Computed values

rhombohedral Zr7GeV16O56 (#148) was studied in PBE0, where its average volume per atom equals 17.1 Å3/atom.
rhombohedral Ni8TiSn7(BO3)16 (#148) was studied in r2SCAN+U, where its B_0 equals 177 GPa.
Within r2SCAN meta-GGA, cubic ZrTi3N (#221) is found to have an equilibrium crystal shape (ECS) elongation of 1, an equilibrium crystal shape (ECS) flatness of 1, a fraction of the Wulff shape covered by the predominant {hkl} family of 59 %, an area-averaged γ of the equilibrium crystal shape (ECS) of 1.803 J m⁻², a formation energy ΔE_f for a 5 nm crystallite of -0.525 eV/atom and a sphericity Ψ of the equilibrium particle shape of 0.92.
tetragonal Cu4ZrS4 (#121) was studied in HSE06 hybrid DFT, where its total magnetic moment per atom equals 0.00 Bohr magnetons per atom.
monoclinic sodium cyanamide (Na2CN2) (#12) was studied in HSE06 hybrid DFT, where its calculated minimum direct energy gap equals 4.86 eV.
monoclinic BaGa2As2 (#14) was studied in G0W0 with spin-orbit coupling, where its calculated energy gap equals 1.85 eV.
Within r2SCAN+rVV10, triclinic AuSb15Si16Te48 (#1) is found to have a total magnetic moment per atom of 0.00 Bohr magnetons per atom.
Within r2SCAN meta-GGA, perovskite NdNiO3 (#62) (remark: 4f moments left out) is found to have a total magnetic moment per atom of 0.20 Bohr magnetons per atom.
The Sn_P defect in cubic ordered In0.25Al0.75P (#215) was studied in r2SCAN, against HSE06's band edges, where its donor ionisation energy (E_C − E_D) equals 1.84 eV, its acceptor level above the VBM equals 1.16 eV and its deepest defect level measured from the nearest band edge equals 1.16 eV.
Ta11V4 (P42/mnm) was studied in r2SCAN meta-GGA, where its total magnetic moment per atom equals 0.00 Bohr magnetons per atom.
orthorhombic MgSnAsP (#24) was studied in r2SCAN meta-GGA, where its crystal density equals 3.93 g/cm3, its decomposition energy ΔE_d (compound minus competing phases) equals 3 meV atom⁻¹ and its atomization energy per atom equals 3.22 eV/atom.
monoclinic GeTeS (#14) was studied in r2SCAN+rVV10, where its formation energy per atom equals -0.21 eV/atom.